Calculated properties

Task: estimate the r²SCAN result for a (21-30)-oriented P3Sc7 surface [P6_3mc].
Answer: γ_surf 1.4 J/m²

Task: estimate the r²SCAN result for a (110)-oriented Al6Co surface [Cmcm] (non-spin-polarized).
Answer: γ_surf 1.1 J/m²

Task: estimate the r²SCAN+rVV10 result for a (001)-oriented Mn3Pd7 surface [Cmmm].
Answer: γ_surf 2.1 J/m²

Q: What does r²SCAN give for a (010)-oriented M-neodymium niobate surface?
A: The γ_surf is 0.8 J/m².

Task: estimate the r²SCAN result for a (111)-oriented Hf3Ni3Sb4 surface [I-43d] (non-spin-polarized) (remark: may be polar).
Answer: γ_surf 1.5 J/m²

Q: What does r²SCAN give for the (101) surface of Ba2CuUO6 [I4/m]?
A: The γ_surf is 0.8 J/m².

Q: What does r²SCAN give for a (10-11)-oriented skutterudite Ir2S3Sn3 surface [R-3]?
A: The γ_surf is 1.1 J/m².

Task: estimate the r²SCAN result for the (110) surface of Hf6Zr3N [Cmc21].
Answer: γ_surf 2.0 J/m²

Q: What does r²SCAN+rVV10 give for a (120)-oriented ordered Cd0.2Zn0.8Te surface [I-4]?
A: The γ_surf is 0.4 J/m².

Q: What does r²SCAN+rVV10 give for a (103)-oriented Ag3GeTe4 surface [I-42m]?
A: The γ_surf is 0.5 J/m².

Task: estimate the r²SCAN+rVV10 result for a (102)-oriented chalcopyrite cadmium silicon arsenide surface.
Answer: γ_surf 0.8 J/m²

Task: estimate the PBEsol result for the (20-21) surface of Zr5Te6 [P-3m1].
Answer: γ_surf 0.9 J/m²

Task: estimate the r²SCAN result for a (10-10)-oriented MnSn4Ti surface [P6_222].
Answer: γ_surf 0.8 J/m²

Task: estimate the r²SCAN result for a (21-30)-oriented hexagonal tantalum disilicide surface.
Answer: γ_surf 2.4 J/m²

Task: estimate the r²SCAN result for a (211)-oriented β′-AgCd surface (remark: perhaps lowered by a distortion).
Answer: γ_surf 0.8 J/m²

Q: What does r²SCAN give for a (210)-oriented AlNi4Zr5 surface [P4/m] (non-spin-polarized)?
A: The γ_surf is 2.0 J/m².